Simulation summary

Task: estimate the rev-vdW-DF2 result for an ordered monolayer of the thiol C11H24S (R-SH → RS* + ½ H2, R = undecyl) on clean copper (111) surface (3.64 molecules/nm², 1 per cell) (remark: this kind of calculation missed its lab check; without the metal adatoms that real thiolates bind; such changes were mostly too negative).
Answer: ΔWF upon coating -1.02 eV